{"formula": "α-cristobalite SiO2(101) with 2.4 OSiMe3 and 2.4 OH per nm²", "case": "F atom (bonded to Si of the surface) of reacted NF3 (split into CH3F2N (with CH3 from the slab, with no bond to the surface) and F (on Si)), coverage 0.61 per nm²", "xc": "r²SCAN ΔSCF on r²SCAN+rVV10 geometries", "remark": "not checked against measurements; one of several forms of this termination; other products may be lower", "F 1s core-level shift with respect to N-bound F in gaseous NF3 [eV]": -3.78, "initial-state contribution to the fluorine 1s chemical shift from fluorine bonded to nitrogen in NF3 vapour [eV]": -3.17, "screening contribution to the F 1s binding energy shift with respect to F bound to N in gaseous NF3 [eV]": -0.61}
{"formula": "hydroxylated α-Al2O3 (0001) facet with bridge-bonded OH at a surface concentration of 15.3/nm²", "case": "F atom (in F5W; bonded to W; accepting an H bond from O; one of 4 alike) of the adsorbed product of the step O-H* + WF6 → O-WF5* + HF, adsorbed at an areal density of 0.73/nm²", "xc": "r²SCAN ΔSCF on r²SCAN+rVV10 geometries", "remark": "not checked against measurements; the product may have lower forms", "F 1s core-level shift with respect to W-bound F in gaseous WF6 [eV]": -3.45, "initial-state contribution to the fluorine 1s chemical shift from fluorine bonded to tungsten in WF6 vapour [eV]": -2.49, "screening contribution to the F 1s binding energy shift with respect to F bound to W in gaseous WF6 [eV]": -0.96}